Simulation summary

Q: What does r2SCAN+rVV10 give for Ti2PSe2 (space group R-3m, #166)?
A: The density is 4.94 g/cm³, the energy above competing phases is 14 meV/atom, the cohesive energy is 5.06 eV/atom and the states at Fermi level is 0.40 per eV per atom.